Simulation summary

[r²SCAN (on a learned potential's structures, which DFT didn't relax again where its forces were small, with any size correction from that potential's own relaxations)] ilmenite-type ZnGeO3 (R-3): Em (O vacancy, 3D) = 2.04 eV